Calculated properties

| compound | case | method | remark | result |
|---|---|---|---|---|
| α-Al<sub>2</sub>O<sub>3</sub> | interstitial Pt atom, charge +1, spin 1/2, about C1 symmetry, nucleus: O with 3 Al at 1.84 to 2.06 Å and 1 Pt at 2.05 Å, 2.05 Å from the atom with the most spin | DD-PBE0 on HSE06 geometries | - | isotropic ¹⁷O hyperfine constant A<sub>iso</sub> -43.2 MHz; anisotropic ¹⁷O hyperfine coupling constant b (A∥ = a + 2b) -16.3 MHz; ¹⁷O quadrupolar coupling constant C<sub>Q</sub> -3.21 MHz; Voronoi spin population of the atom 0.090 electrons |
| monoclinic HfO<sub>2</sub> | interstitial Ag atom, charge +2, spin 1/2, about Ci symmetry, nucleus: O with 3 Hf at 2.02 to 2.13 Å, 4.68 Å from the atom with the most spin, mean of 2 alike | r2SCAN on HSE06 geometries | in a test radical the isotropic part was over 25% off the all-electron value | isotropic ¹⁷O hyperfine constant A<sub>iso</sub> -2.19 MHz; anisotropic ¹⁷O hyperfine coupling constant b (A∥ = a + 2b) -1.40 MHz |